First-principles data

[WC] scandium cobalt silicide Sc2Co3Si (P63/mmc, No. 194): D(E) averaged from about 0.4 eV below to about 0.4 eV above EF = 0.982 states/eV per atom
[r2SCAN+rVV10] cadmium tin arsenide (CdSnAs2) (Pmn21, No. 31): D(E) averaged from about 0.4 eV below to about 0.4 eV above EF = 0.073 states/eV per atom
[r2SCAN meta-GGA] Y-Fe-In-Ga compound Y8Fe2InGa5 (I4/mmm, No. 139): D(E) averaged from about 0.4 eV below to about 0.4 eV above EF = 0.696 states/eV per atom, spin polarisation near the Fermi level = -27.44 %, maximum spin magnetic moment on a single atom = 2.705 Bohr magnetons
[HSE06 hybrid DFT] VPdPt (Pmmn): D(E) averaged from about 0.4 eV below to about 0.4 eV above EF = 0.560 states/eV per atom
[DFT (PBEsol)] lanthanum titanium aluminum oxide La3TiAl2O9 (P-3m1, No. 164), (11-20) in-plane biaxial strain of -1.5%: D(E) averaged from about 0.4 eV below to about 0.4 eV above EF = 0.301 states/eV per atom, spin polarisation near the Fermi level = 43.45 %, maximum spin magnetic moment on a single atom = 0.550 Bohr magnetons, strain-induced change in total energy = 4.805 meV atom⁻¹, mean in-plane normal stress in the tension-positive convention = -4.748 GPa
[BEEF-vdW] Ti3VS3Se5 (P3m1), +3% uniaxial strain along [1-100], other dimensions held: D(E) averaged from about 0.4 eV below to about 0.4 eV above EF = 0.510 states/eV per atom, spin polarisation near the Fermi level = 0.64 %, maximum spin magnetic moment on a single atom = 1.129 Bohr magnetons
[SOGGA] spinel ZnTi2O4, under biaxial strain of +2% in the (111) plane, other dimensions fixed: D(E) averaged from about 0.4 eV below to about 0.4 eV above EF = 0.593 states/eV per atom
[DFT (PBEsol)] magnesium zinc cadmium silicide Mg6Zn4CdSi (Cmmm, No. 65) (remark: doubtful): D(E) averaged from about 0.4 eV below to about 0.4 eV above EF = 0.318 states/eV per atom
[vdW-DF] TaSeS (Pm, No. 6): D(E) averaged from about 0.4 eV below to about 0.4 eV above EF = 0.532 states/eV per atom
[HSE06 hybrid DFT] Mn2IrO4 (Imma), Imma order with 62% unlike pairs (remark: not the ground state): D(E) averaged from about 0.4 eV below to about 0.4 eV above EF = 0.163 states/eV per atom, spin polarisation near the Fermi level = 45.88 %, maximum spin magnetic moment on a single atom = 4.368 Bohr magnetons
[DFT (PBEsol)] neptunium nickel germanide NpNi2Ge2 (P4/mmm, No. 123): D(E) averaged from about 0.4 eV below to about 0.4 eV above EF = 1.791 states/eV per atom, maximum spin magnetic moment on a single atom = 3.551 Bohr magnetons
[r2SCAN meta-GGA] FePt3Ni12 (P4/mmm), on the lattice of FeCo3Ni12: D(E) averaged from about 0.4 eV below to about 0.4 eV above EF = 0.959 states/eV per atom, spin polarisation near the Fermi level = -63.48 %, maximum spin magnetic moment on a single atom = 2.999 Bohr magnetons
[BEEF-vdW] Cu2HgGeSe3Te (Cm, No. 8): D(E) averaged from about 0.4 eV below to about 0.4 eV above EF = 0.152 states/eV per atom
[r2SCAN meta-GGA] Ir-In compound IrIn2 (Fddd, No. 70), under uniaxial strain of -1.5% in the [100] direction: D(E) averaged from about 0.4 eV below to about 0.4 eV above EF = 0.490 states/eV per atom, strain-induced change in total energy = 1.940 meV atom⁻¹, uniaxial stress (+ tensile, − compressive) = -1.968 GPa
[revTPSS] CaY3In8 (R3m): D(E) averaged from about 0.4 eV below to about 0.4 eV above EF = 0.556 states/eV per atom
[MGGAC] vanadium nickel arsenide VNiAs (Pnma, No. 62), under uniaxial strain of +2% in the [100] direction: D(E) averaged from about 0.4 eV below to about 0.4 eV above EF = 0.576 states/eV per atom
[rSCAN] Re-Pb compound Re3Pb (P4mm, No. 99): D(E) averaged from about 0.4 eV below to about 0.4 eV above EF = 0.734 states/eV per atom
[optB86b-vdW] Mn-Ru-Zn-Ga compound MnRuZnGa (F-43m, No. 216), moments aligned in the same direction: D(E) averaged from about 0.4 eV below to about 0.4 eV above EF = 0.506 states/eV per atom, spin polarisation near the Fermi level = -30.44 %, maximum spin magnetic moment on a single atom = 3.068 Bohr magnetons
[DFT (PBEsol)] Sb4MnSe8 (R-3m), +1.6% biaxial strain in the (0001) plane: D(E) averaged from about 0.4 eV below to about 0.4 eV above EF = 0.409 states/eV per atom, spin polarisation near the Fermi level = 13.66 %, maximum spin magnetic moment on a single atom = 3.732 Bohr magnetons, strain-induced change in total energy = 3.186 meV atom⁻¹, mean in-plane normal stress in the tension-positive convention = 1.304 GPa
[DFT (PBEsol)] Zr5BSn3 (P63/mcm, No. 193), under uniaxial strain of +1% in the [1-100] direction: D(E) averaged from about 0.4 eV below to about 0.4 eV above EF = 0.590 states/eV per atom, strain-induced change in total energy = 1.211 meV atom⁻¹, uniaxial stress (+ tensile, − compressive) = 2.053 GPa
[r2SCAN meta-GGA] Mn-Pd-Ag compound MnPd4Ag (P-1, No. 2): D(E) averaged from about 0.4 eV below to about 0.4 eV above EF = 0.665 states/eV per atom, maximum spin magnetic moment on a single atom = 4.319 Bohr magnetons
[SG4] Ag8In3Bi (R3m) (remark: doubtful: the k-mesh, or the interpolation on it, may be too coarse): D(E) averaged from about 0.4 eV below to about 0.4 eV above EF = 0.282 states/eV per atom
[mBEEF] tantalum platinum selenide TaPt3Se8 (C2/m, No. 12), pressurized to 8 GPa: D(E) averaged from about 0.4 eV below to about 0.4 eV above EF = 0.311 states/eV per atom
[DFT-LDA] silver aluminum sulfide Ag3AlS4 (Fmm2, No. 42): D(E) averaged from about 0.4 eV below to about 0.4 eV above EF = 0.614 states/eV per atom